ωB97M-V/SMD//B3LYP-D4 with no outer waters predicts that H3NSO3 in aqueous solution (singlet, protonated at amide N; ligand, in any protonation state: sulfamate) has a most negative IAO atomic charge among the donor atoms of -0.99 e and a highest IAO charge on any H atom of 0.394 e. ωB97M-V/SMD//B3LYP-D4 with no outer waters predicts that aqueous CH2O2 (singlet, protonated at carboxyl O; ligand, in any protonation state: formate) has a most negative IAO atomic charge among the donor atoms of -0.60 e and a highest IAO charge on any H atom of 0.425 e. ωB97M-V/SMD//B3LYP-D4 with no outer waters gives SO4²⁻ in aqueous solution (singlet; ligand, in any protonation state: sulfate) a most negative IAO atomic charge among the donor atoms of -1.14 e. ωB97M-V/SMD//B3LYP-D4 with no outer waters predicts that C2H2N3(1−) (solvent: water) (singlet; ligand, in any protonation state: 1,2,3-triazole) has a most negative IAO atomic charge among the donor atoms of -0.39 e. ωB97M-V/SMD//B3LYP-D4 with no outer waters gives aqueous C10H17N2O8⁺ (singlet, protonated at amine N ×2 and carboxyl O ×3; ligand, in any protonation state: ethylenediaminetetraacetate) a most negative IAO atomic charge among the donor atoms of -0.72 e and a highest IAO charge on any H atom of 0.442 e. ωB97M-V/SMD//B3LYP-D4 with no outer waters gives aqueous C4H3O5³⁻ (singlet; ligand, in any protonation state: L-malate) a most negative IAO atomic charge among the donor atoms of -1.05 e. ωB97M-V/SMD//B3LYP-D4 with no outer waters gives HO2(1−) (solvent: water) (singlet, protonated at O; ligand, in any protonation state: peroxide) a most negative IAO atomic charge among the donor atoms of -0.85 e and a highest IAO charge on any H atom of 0.394 e. ωB97M-V/SMD//B3LYP-D4 with no outer waters gives aqueous C2H8N2 (singlet; ligand, in any protonation state: ethylenediamine) a most negative IAO atomic charge among the donor atoms of -0.72 e and a highest IAO charge on any H atom of 0.289 e. ωB97M-V/SMD//B3LYP-D4 with no outer waters gives C8H6O4 in aqueous solution (singlet, protonated at carboxyl O ×2; ligand, in any protonation state: phthalate) a most negative IAO atomic charge among the donor atoms of -0.59 e and a highest IAO charge on any H atom of 0.434 e. ωB97M-V/SMD//B3LYP-D4 with no outer waters gives C6H4N3(1−) (solvent: water) (singlet; ligand, in any protonation state: benzotriazole) a most negative IAO atomic charge among the donor atoms of -0.39 e. ωB97M-V/SMD//B3LYP-D4 with no outer waters predicts that aqueous-phase C6H6N3⁺ (singlet, protonated at ring N ×2; ligand, in any protonation state: benzotriazole) has a most negative IAO atomic charge among the donor atoms of -0.12 e and a highest IAO charge on any H atom of 0.409 e. ωB97M-V/SMD//B3LYP-D4 with no outer waters gives HNO2 in aqueous solution (singlet, protonated at O; ligand, in any protonation state: nitrite) a most negative IAO atomic charge among the donor atoms of -0.44 e and a highest IAO charge on any H atom of 0.441 e. ωB97M-V/SMD//B3LYP-D4 with no outer waters gives aqueous-phase C9H8NO⁺ (singlet, protonated at phenolic O and ring N; ligand, in any protonation state: 8-hydroxyquinolinate) a most negative IAO atomic charge among the donor atoms of -0.55 e and a highest IAO charge on any H atom of 0.435 e. ωB97M-V/SMD//B3LYP-D4 with no outer waters gives aqueous H2PO4⁻ (singlet, protonated at phosphoryl O ×2; ligand, in any protonation state: phosphate) a most negative IAO atomic charge among the donor atoms of -1.15 e and a highest IAO charge on any H atom of 0.425 e. ωB97M-V/SMD//B3LYP-D4 with no outer waters gives C5H9NO4 in aqueous solution (singlet, protonated at amine N and carboxyl O; ligand, in any protonation state: L-glutamate) a most negative IAO atomic charge among the donor atoms of -0.75 e and a highest IAO charge on any H atom of 0.432 e. ωB97M-V/SMD//B3LYP-D4 with no outer waters gives C2H3N3 in aqueous solution (singlet, protonated at ring N; ligand, in any protonation state: 1,2,3-triazole) a most negative IAO atomic charge among the donor atoms of -0.29 e and a highest IAO charge on any H atom of 0.379 e.